First-principles data

baddeleyite-type hafnium oxide, nearest-neighbor H_i–N_O pair, charge +1, spin 1/2, on the O site with 3 Hf at a mean 2.08 Å, about C1 symmetry, nucleus: O with 3 Hf at 2.05 to 2.16 Å, 2.5 Å from the atom with the most spin / DD-PBE0 on HSE06 geometries (remark: this charge is never the stable one; the sign means little, as η is near 1) / quadrupole coupling eQVzz/h of ¹⁷O 0.99 MHz
α-quartz silica (No. 154), nearest-neighbor H_i–N_O pair, charge -1, spin 1/2, about C1 symmetry, nucleus: O with 2 Si at 1.60 to 1.69 Å, 2.87 Å from the atom with the most spin / r²SCAN on HSE06 geometries (remark: this charge is never the stable one) / quadrupole coupling eQVzz/h of ¹⁷O -4.43 MHz / net spin on the atom (in its Voronoi cell) 0.095 electrons
alpha-alumina, O_i, charge +2, spin 1, about C1 symmetry, nucleus: O with 4 Al at 1.83 to 2.04 Å, 4.7 Å from the atom with the most spin / r²SCAN on HSE06 geometries (remark: a lower, rearranged state exists; the ground state is unsure) / quadrupole coupling eQVzz/h of ¹⁷O 2.11 MHz / net spin on the atom (in its Voronoi cell) 0.046 electrons